{"formula": "ordered Hf0.5Zr0.5O2", "sg": "Pc", "case": "Al incorporated on the Zr sublattice paired with Sc incorporated on the Hf sublattice, polar orthorhombic phase, Hf and Zr in alternate (001) planes, charge -1, spin 1/2, about C1 symmetry, nucleus: Zr with 7 O at 2.01 to 2.41 Å, 2.41 Å from the atom with the most spin", "xc": "r2SCAN on HSE06 geometries", "remark": "this charge is never the stable one; the isotropic part is numerically unsure by about 3 MHz; the isotropic part lacks core polarization; in a test radical the isotropic part was over 25% off the all-electron value", "isotropic ⁹¹Zr HFCC [MHz]": 6.93}
{"formula": "amorphous Ga-Zn-O with Ga:Zn = 1:5", "case": "Zn atom (bonded to 4 O at 1.94 to 2.06 Å) (the higher in coupling of 2 such), quenched, defect-free, sample ID 3", "xc": "LAK on r2SCAN geometries", "remark": "such values missed their lab check; a learned potential made the glass", "⁶⁷Zn quadrupolar coupling constant C_Q [MHz]": 20.4}
{"formula": "reaction Al(C2H5)3* + ZrCpCl3* → Al(C2H5)3Cl* + ZrCpCl2* on Al-terminated D023-ZrAl3(110)", "xc": "harmonic transition-state theory on optB88-vdW//rev-vdW-DF2", "remark": "the same calculation in rev-vdW-DF2 missed its lab check on barriers", "log10 of the forward rate constant in s⁻¹ at 200 °C, per site at unit coverages": 6.1, "log10 of the forward rate constant in s⁻¹ at 300 °C, per site at unit coverages": 7.3, "log10 of the forward rate constant in s⁻¹ at 400 °C, per site at unit coverages": 8.2, "log10 of the backward rate constant in site⁻¹ s⁻¹ at 300 °C and unit coverages": 4.8}
{"formula": "SiO2 on (11-20) 4H-SiC", "case": "O atom (bonded to 2 Si at 1.62 to 1.65 Å with an angle of 118°; 4.5 Å from the defect's centre; 0.5 Å into the amorphous SiO2 from the interface) at an O vacancy (charge 0; 1.7 Å into the amorphous SiO2 from the interface) in a stack", "xc": "r2SCAN ΔSCF on HSE06 geometries", "remark": "atoms' shifts narrowly missed their lab check; one small model of the interface", "O 1s BE shift (reference: mean peak position inside the amorphous SiO2, defect absent) [eV]": -0.74}
{"formula": "O vacancy in the interfacial region of orthorhombic Hf0.5Zr0.5O2(100) on amorphous Al2O3", "case": "distance to interface 1 = 2.3 Å, in a-Al2O3, Al coordination number 3", "xc": "HISS", "remark": "one site in one model; a lower structure may be missing; the same calculation in HSE06 missed its lab check", "effective correlation energy U (negative for negative-U behavior), charge state +1 [eV]": -1.00}
{"formula": "reactant complex of the gas-phase abstraction Ru(CH2CHCH2)2(cod) + CH3 → Ru(cyclo[CH2CH2CHCHCH2CHCHCH])(CH2CHCH2)2 + CH4", "case": "doublet; cod: 1,5-cyclooctadiene", "xc": "PW6B95-D3(BJ)//ωB97X-D3(BJ)", "remark": "not checked against measurements", "ΔH(298 K) relative to separated reactants [kJ/mol]": -3.8}
{"formula": "reaction Si3H8* + Cl* → SiH3SiH2SiH2* + HCl* on Si-terminated Mo3Si(110) precovered with 8.9 Cl per nm²", "case": "slab area 1.35 × 10⁻¹⁴ cm² per cell", "xc": "harmonic transition-state theory on RPBE//rev-vdW-DF2", "remark": "the layer rearranges into a higher form than its reference, and a lower one may exist; the barrier may be too high, as the path starts above the reactants' lowest state", "log10 of the forward rate constant in s⁻¹ at 200 °C, per site at unit coverages": -41.8, "log10 of the forward rate constant in s⁻¹ at 300 °C, per site at unit coverages": -32.8, "log10 of the forward rate constant in s⁻¹ at 400 °C, per site at unit coverages": -26.5}
{"formula": "Mo(110)/w-Al0.75Y0.25N(0001)/Mo(110) capacitor in short circuit", "case": "d = 8 cation planes, chain-ordered alloy (zigzag chains of the minority cation), bcc Mo with in-plane lattice fixed to the film's, single domain", "xc": "LDA on r2SCAN+rVV10 geometries", "remark": "the same calculation in HSE06 missed its lab check; the electrode is strained by up to 5.1%; an interface reacted", "electron barrier height for polarization directed away from the interface [eV]": 0.62, "conduction-band offset from the electrode Fermi level (P toward the interface) [eV]": 1.29, "p-type Schottky barrier with polarisation pointing away from the interface [eV]": 2.17, "EF − EV at the interface that the polarisation points towards [eV]": 1.50}